DFT results

PBEsol+D3(BJ) gives Bi substituting for Sr (8-fold site) in Sr2GeO4 (space group P21/c) (1 in 8) (remark: doubtful: differences from other cells or methods may come from unequal k-meshes, smearings or other settings) a largest on-site spin moment of 0.523 Bohr magnetons.
DFT (r2SCAN) predicts that the trigonal Cu2AgCo3 (11-20) surface (space group P3m1) (5.1 Å thick layer) has a surface formation energy of 1.72 J/m^2.
HISS predicts that the (001) surface of BaTiO3 (space group C2/m) (12.1 Å film) has a calculated band gap Eg of 5.76 eV. In experiments on bulk BaTiO3 (tetragonal, P4mm), the band gap is 3.3 eV.
hybrid DFT (HSE06) gives tetragonal Zn5Ir4 (space group I4/mmm) (remark: doubtful: it includes the strain energy of another functional's geometry) an E_form of -0.18 eV per atom.
DFT (r2SCAN) predicts that the monoclinic NiCuO2 (100) surface (space group C2/m) (7.2 Å thick layer) (remark: doubtful) has an average nearest-neighbor distance ⟨dNN⟩ of 1.979 Å, a distance between the top and bottom atomic planes of the slab of 5.299 Å and a shortest interatomic distance of 1.960 Å.
SCAN+rVV10 predicts that the monoclinic SrGeV2O8 (100) surface (space group C2/m) (8.4 Å thick layer) (remark: doubtful: it includes the strain energy of another functional's geometry) has a surface formation energy of 2.01 J/m^2.
HISS predicts that the Y_In (q = 0) defect (site 3 of 3) in monoclinic In3Sc2Y3N8 (space group Cm) (32-site supercell) has a calculated widest DOS gap near the Fermi level EF of 2.568 eV and a calculated energy gap between occupied and unoccupied states of 2.568 eV.
PBE0 gives tetragonal Al4InP5 (space group I-4m2) a calculated widest DOS gap near the Fermi level EF of 2.876 eV and a calculated energy gap between occupied and unoccupied states of 2.876 eV.
r2SCAN+SOC predicts that the tetragonal Ir5VNb4 (110) surface (space group P4/mmm) (8.0 Å thick layer) has a workfunction of 4.54 eV.
HSE12 gives the (11-20) surface of Ti2Ru4PtAl3 (space group R3m) (4.3 Å film) a density of states within about 0.2 eV of the Fermi energy of 0.331 states/eV per atom.
RS-DDH predicts that the Ti_Pb defect in rock-salt PbSe (1-in-16 replacement) has a calculated widest DOS gap near the Fermi level EF of 0.818 eV. As measured, undoped PbSe (cubic, Fm-3m) has a band gap of 0.28 eV (298 K).
HSEsol predicts that the monoclinic Pd7Pt3 (100) surface (space group C2/m) (6.9 Å thick layer) (remark: doubtful: it includes the strain energy of another functional's geometry) has a surface formation energy of 2.00 J/m^2.
DFT-PBEsol gives the orthorhombic Fe2KSe3 (110) surface (space group Cmcm) (6.9 Å thick layer) a net magnetic moment μ of 0.21 Bohr magnetons per atom.
hybrid DFT (HSE06) gives the Vac_Zn (q = 0) defect (5-fold site) in monoclinic Zn5AuY2 (space group P2_1/m) (pure-element reservoirs, 32-atom supercell) (remark: doubtful: it includes the strain energy of another functional's geometry) a formation energy E_f of 1.07 eV.
r2SCAN+D3(BJ)-ATM gives the Te_S defect in trigonal Sn3TaSSe7 (space group P3m1) (1-in-4 replacement) a density of states within about 0.4 eV of the Fermi energy of 0.194 states/eV per atom.
DFT (r2SCAN) gives a neutral Sn-on-In antisite in Y3RhPd2In2Sn (space group Cm) (27-atom cell) a mean outward displacement of first-shell atoms from the defect site of -0.063 Å and a largest host-atom relaxation distance of 0.164 Å.
r2SCAN+rVV10 predicts that a two-dimensional crystal of tetragonal ZnPbO2 (space group P4mm) (number of layers: 2) (remark: doubtful) has an electron affinity (EA) of 3.86 eV.
TM predicts that the Pt_Ni defect in cubic Ni3NbSe4 (space group P-43m) (1-in-12 replacement) (remark: doubtful: the moment doesn't fit the electron count, so bands are partly filled on this k-mesh) has a total spin magnetic moment of the cell of 9.608 Bohr magnetons and a largest on-site spin moment of 0.706 Bohr magnetons.
DFT (LDA) predicts that the Cu_Rh (q = 0) defect in tetragonal CuRhScSi2 (space group I-4m2) (pure-element reservoirs, 25-atom supercell) (remark: doubtful: it includes the strain energy of another functional's geometry) has a formation energy E_f of 1.05 eV.
hybrid DFT (HSE06) predicts that the Rh_V (q = 0) defect (next to 8 V) in tetragonal RhV8 (space group I4/mmm) (supercell of 27 atoms, under rhodium-rich conditions) (remark: doubtful: it includes the strain energy of another functional's geometry) has a formation energy E_f of -2.04 eV.
DD-r2SCANH gives the Bi_Te defect in monoclinic Zn2Cd2Se3Te (space group C2) (1-in-4 replacement) a calculated energy gap between occupied and unoccupied states of 0.000 eV and a largest on-site spin moment of 0.317 Bohr magnetons.
DFT-PBEsol gives the N_O defect in tetragonal WCaO4 (space group I4_1/amd) (1-in-24 replacement) a total spin magnetic moment of the cell of 1 Bohr magnetons.
DFT (r2SCAN) gives the orthorhombic Zn2HgS3 (110) surface (space group Cmc2_1) (7.6 Å thick layer) a surface formation energy of 0.36 J/m^2.
MACE-MPA-0 (machine-learned potential) predicts that the trigonal ZnHg2CdS4 (11-20) surface (space group P3m1) (6.1 Å thick layer) has a surface formation energy of 0.23 J/m^2.
DFT-PBEsol gives a thin (001)-oriented layer of InI2 (~11 Å thick) a unit-cell parameter a of 8.310 Å, a b lattice parameter of 10.77 Å, an average nearest-neighbor distance ⟨dNN⟩ of 2.834 Å and a vertical height h between the lowest and highest atoms of 9.924 Å.
DFT-PBEsol predicts that the As_Si defect in cubic FeSi (space group Pm-3m) (1-in-16 replacement) has a density of states within about 0.4 eV of the Fermi energy of 0.622 states/eV per atom.
DFT-PBEsol gives tetragonal CoMn8 (space group I4/mmm) (remark: not the ground state; doubtful) an average volume per atom of 10.3 Å³/atom.
DFT (LDA) predicts that the (100) surface of NaO2Cl (space group C2/c) (5.8 Å film) (remark: doubtful: it includes the strain energy of another functional's geometry) has a surface formation energy of 0.27 J/m^2.
r2SCAN+rVV10 predicts that hexagonal SnHf4AsN2 (space group P-6m2) (remark: doubtful) has a density of states within about 0.4 eV of the Fermi energy of 0.358 states/eV per atom.
DFT (r2SCAN) gives the monoclinic Ga2Ag2SSe3 (100) surface (space group C2) (16.3 Å thick layer) a surface formation energy of 0.66 J/m^2.
DFT-PBEsol gives the tetragonal CrV2Ti (110) surface (space group P4/mmm) (4.1 Å thick layer) a density of states within about 0.2 eV of the Fermi energy of 1.553 states/eV per atom.
DFT (r2SCAN) gives the tetragonal Zn4Pt5Sc (110) surface (space group P4/mmm) (6.1 Å thick layer) a workfunction of 4.49 eV.